According to r2SCAN, BaMn2Ge2 (I4/mmm) has an electrons per atom (filled shells, Ba 5p) of 6.0, a band centre from the Fermi level (filled shells, Ba 5p) of -13.52 eV, an electrons per atom (filled shells, Mn 3d) of 5.5, a band centre from the Fermi level (filled shells, Mn 3d) of -3.38 eV, an electrons per atom (filled shells, Ge 4s) of 1.6 and a band centre from the Fermi level (filled shells, Ge 4s) of -8.65 eV.
At the r2SCAN level, Ti4SnP2S (P-6m2) shows an electrons per atom (filled shells, Ti 3d) of 3.0, a band centre from the Fermi level (filled shells, Ti 3d) of -2.54 eV, an electrons per atom (filled shells, Sn 5s) of 1.5, a band centre from the Fermi level (filled shells, Sn 5s) of -7.62 eV, an electrons per atom (filled shells, Sn 5p) of 2.9 and a band centre from the Fermi level (filled shells, Sn 5p) of -2.78 eV.
At the r2SCAN level, Fe6GaGe (P4/mmm) shows an electrons per atom (filled shells, Fe 3d) of 6.8, a band centre from the Fermi level (filled shells, Fe 3d) of -2.67 eV, an electrons per atom (filled shells, Ga 4s) of 1.3, a band centre from the Fermi level (filled shells, Ga 4s) of -7.95 eV, an electrons per atom (filled shells, Ga 4p) of 2.9 and a band centre from the Fermi level (filled shells, Ga 4p) of -3.97 eV.
At the r2SCAN level, orthorhombic La₂PuTaN₅ (Cmc2₁) shows an electrons per atom (filled shells, La 5d) of 1.3, a band centre from the valence band top (filled shells, La 5d) of -3.03 eV, an electrons per atom (filled shells, La 4f) of 0.2, a band centre from the valence band top (filled shells, La 4f) of -2.29 eV, an electrons per atom (filled shells, Pu 6d) of 1.6 and a band centre from the valence band top (filled shells, Pu 6d) of -3.21 eV.
At the r2SCAN level, tetragonal Na₂TiWO₆ (P4mm) shows an electrons per atom (filled shells, Ti 3d) of 2.0, a band centre from the valence band top (filled shells, Ti 3d) of -3.17 eV, an electrons per atom (filled shells, W 5d) of 3.1, a band centre from the valence band top (filled shells, W 5d) of -4.88 eV, an electrons per atom (filled shells, O 2p) of 4.9 and a band centre from the valence band top (filled shells, O 2p) of -2.67 eV.
At the r2SCAN+U+rVV10 level, monoclinic MgCrCl₄ (C2/c) shows an electrons per atom (filled shells, Cr 3d) of 4.6, a band centre from the valence band top (filled shells, Cr 3d) of -2.00 eV, an electrons per atom (filled shells, Cl 3p) of 5.6 and a band centre from the valence band top (filled shells, Cl 3p) of -4.02 eV.
At the r2SCAN level, monoclinic Hf₄Ta₂Al₃C₃ (C2/c) shows an electrons per atom (filled shells, C 2p) of 3.3 and a band centre from the Fermi level (filled shells, C 2p) of -4.04 eV.
According to r2SCAN, cubic NbCrMnAl (F4̄3m) has an electrons per atom (filled shells, Nb 4d) of 4.4, a band centre from the Fermi level (filled shells, Nb 4d) of -2.51 eV, an electrons per atom (filled shells, Cr 3d) of 5.1, a band centre from the Fermi level (filled shells, Cr 3d) of -2.19 eV, an electrons per atom (filled shells, Mn 3d) of 5.9 and a band centre from the Fermi level (filled shells, Mn 3d) of -1.72 eV.
At the r2SCAN level, MgPdCuGa (F-43m) shows an electrons per atom (filled shells, Pd 4d) of 9.5, a band centre from the Fermi level (filled shells, Pd 4d) of -3.59 eV, an electrons per atom (filled shells, Cu 3d) of 9.8, a band centre from the Fermi level (filled shells, Cu 3d) of -3.34 eV, an electrons per atom (filled shells, Ga 4s) of 1.3 and a band centre from the Fermi level (filled shells, Ga 4s) of -7.10 eV.
At the r2SCAN+rVV10 level, orthorhombic Y₃InP (Pnma) shows an electrons per atom (filled shells, P 3p) of 3.9 and a band centre from the Fermi level (filled shells, P 3p) of -3.16 eV.
According to r2SCAN, orthorhombic Ba₂RuN₃ (Cmce) has an electrons per atom (filled shells, Ba 5p) of 5.9, a band centre from the Fermi level (filled shells, Ba 5p) of -13.48 eV, an electrons per atom (filled shells, Ru 4d) of 6.0, a band centre from the Fermi level (filled shells, Ru 4d) of -4.81 eV, an electrons per atom (filled shells, N 2p) of 4.2 and a band centre from the Fermi level (filled shells, N 2p) of -3.79 eV.
At the r2SCAN+rVV10 level, monoclinic C₇H₇IO₂ (P2₁) shows an electrons per atom (filled shells, I 5p) of 4.9 and a band centre from the valence band top (filled shells, I 5p) of -1.48 eV.
According to r2SCAN, triclinic Cs₂Li₂B₂P₄O₁₅ (P1̄) has an electrons per atom (filled shells, O 2p) of 5.0 and a band centre from the valence band top (filled shells, O 2p) of -2.98 eV.
According to r2SCAN, monoclinic Sc₄PTeSe₂ (P2/m) has an electrons per atom (filled shells, Te 5p) of 4.6, a band centre from the Fermi level (filled shells, Te 5p) of -4.38 eV, an electrons per atom (filled shells, Se 4p) of 4.8 and a band centre from the Fermi level (filled shells, Se 4p) of -4.81 eV.
According to r2SCAN, KBrO3 (R3m) has an electrons per atom (filled shells, K 3p) of 6.0, a band centre from the valence band top (filled shells, K 3p) of -11.29 eV, an electrons per atom (filled shells, Br 4p) of 2.4, a band centre from the valence band top (filled shells, Br 4p) of -5.87 eV, an electrons per atom (filled shells, O 2p) of 4.8 and a band centre from the valence band top (filled shells, O 2p) of -2.09 eV.
According to r2SCAN+rVV10, orthorhombic LaMg₂Bi₃ (Pmc2₁) has an electrons per atom (filled shells, La 5d) of 2.1, an electrons per atom (filled shells, La 4f) of 0.2, a band centre from the Fermi level (filled shells, La 4f) of -1.49 eV, an electrons per atom (filled shells, Bi 6s) of 1.8, a band centre from the Fermi level (filled shells, Bi 6s) of -10.87 eV and an electrons per atom (filled shells, Bi 6p) of 4.0.
According to r2SCAN, tetragonal CaPd₂P₂ (P4/nmm) has an electrons per atom (filled shells, Pd 4d) of 9.2, a band centre from the Fermi level (filled shells, Pd 4d) of -3.87 eV, an electrons per atom (filled shells, P 3p) of 3.8 and a band centre from the Fermi level (filled shells, P 3p) of -3.96 eV.
According to r2SCAN, rhombohedral Ga₂Hf₅N₃ (R3̄m) has an electrons per atom (filled shells, N 2p) of 4.1 and a band centre from the Fermi level (filled shells, N 2p) of -5.78 eV.
At the r2SCAN level, tetragonal LaAu₂ZnSi (I4̄m2) shows an electrons per atom (filled shells, Zn 3d) of 10, a band centre from the Fermi level (filled shells, Zn 3d) of -7.71 eV, an electrons per atom (filled shells, Si 3p) of 3.2 and a band centre from the Fermi level (filled shells, Si 3p) of -3.49 eV.
According to r2SCAN, rhombohedral V₃Fe₄Ga (R3̄m) has an electrons per atom (filled shells, V 3d) of 3.9, a band centre from the Fermi level (filled shells, V 3d) of -2.44 eV, an electrons per atom (filled shells, Fe 3d) of 6.7, a band centre from the Fermi level (filled shells, Fe 3d) of -2.91 eV, an electrons per atom (filled shells, Ga 4s) of 1.3 and a band centre from the Fermi level (filled shells, Ga 4s) of -7.78 eV.
According to r2SCAN, La2Pd2Ag3 (C2/m) has an electrons per atom (filled shells, Ag 4d) of 9.8 and a band centre from the Fermi level (filled shells, Ag 4d) of -5.02 eV.
At the r2SCAN level, monoclinic ZrTiPd₂Sn₂ (Pm) shows an electrons per atom (filled shells, Sn 5s) of 1.4, a band centre from the valence band top (filled shells, Sn 5s) of -7.56 eV, an electrons per atom (filled shells, Sn 5p) of 3.1 and a band centre from the valence band top (filled shells, Sn 5p) of -2.47 eV.
At the r2SCAN+rVV10 level, NaCl-type lutetium monobismuthide shows an electrons per atom (filled shells, Lu 5d) of 2.0, an electrons per atom (filled shells, Lu 4f) of 14, a band centre from the Fermi level (filled shells, Lu 4f) of -5.85 eV, an electrons per atom (filled shells, Bi 6s) of 1.6, a band centre from the Fermi level (filled shells, Bi 6s) of -11.13 eV and an electrons per atom (filled shells, Bi 6p) of 3.9.
According to r2SCAN, tetragonal CaIrIn₅ (P4/mmm) has an electrons per atom (filled shells, Ir 5d) of 8.2, a band centre from the Fermi level (filled shells, Ir 5d) of -2.57 eV, an electrons per atom (filled shells, In 5s) of 1.2, a band centre from the Fermi level (filled shells, In 5s) of -5.62 eV, an electrons per atom (filled shells, In 5p) of 2.1 and a band centre from the Fermi level (filled shells, In 5p) of -3.18 eV.
At the r2SCAN level, orthorhombic La₃Pd₄Al₄ (Immm) shows an electrons per atom (filled shells, Al 3p) of 2.1 and a band centre from the Fermi level (filled shells, Al 3p) of -2.65 eV.
According to r2SCAN+U, tetragonal Ba₂CeMoO₆ (I4/m) has an electrons per atom (filled shells, Mo 4d) of 3.7, a band centre from the valence band top (filled shells, Mo 4d) of -3.62 eV, an electrons per atom (filled shells, O 2p) of 4.9 and a band centre from the valence band top (filled shells, O 2p) of -3.13 eV.
At the r2SCAN level, monoclinic Ti₄Ta₂C₅ (C2/m) shows an electrons per atom (filled shells, Ti 3d) of 2.8, a band centre from the Fermi level (filled shells, Ti 3d) of -3.01 eV, an electrons per atom (filled shells, Ta 5d) of 3.8, an electrons per atom (filled shells, C 2p) of 3.4 and a band centre from the Fermi level (filled shells, C 2p) of -3.89 eV.
According to r2SCAN, monoclinic Tm₃Cu₄Sn₄ (C2/m) has an electrons per atom (filled shells, Sn 5p) of 3.2 and a band centre from the Fermi level (filled shells, Sn 5p) of -2.93 eV.
According to r2SCAN+U+rVV10, rhombohedral Cs₂KMn₃Cl₉ (R3m) has an electrons per atom (filled shells, Cs 5p) of 6.0, a band centre from the valence band top (filled shells, Cs 5p) of -6.67 eV, an electrons per atom (filled shells, K 3p) of 6.0, a band centre from the valence band top (filled shells, K 3p) of -12.65 eV, an electrons per atom (filled shells, Mn 3d) of 5.2 and a band centre from the valence band top (filled shells, Mn 3d) of -2.77 eV.
At the r2SCAN+rVV10 level, monoclinic La₆SbSe₃S₂ (C2/m) shows an electrons per atom (filled shells, La 5d) of 2.1, an electrons per atom (filled shells, La 4f) of 0.2, a band centre from the Fermi level (filled shells, La 4f) of -2.27 eV, an electrons per atom (filled shells, Sb 5s) of 1.4, a band centre from the Fermi level (filled shells, Sb 5s) of -9.37 eV and an electrons per atom (filled shells, Sb 5p) of 3.6.
At the r2SCAN+rVV10 level, monoclinic K₂Pt(SeO₃)₂ (C2/m) shows an electrons per atom (filled shells, O 2p) of 4.9 and a band centre from the valence band top (filled shells, O 2p) of -3.85 eV.
At the r2SCAN+U level, tetragonal K₂NaVOF₅ (I4mm) shows an electrons per atom (filled shells, F 2p) of 5.7 and a band centre from the valence band top (filled shells, F 2p) of -4.19 eV.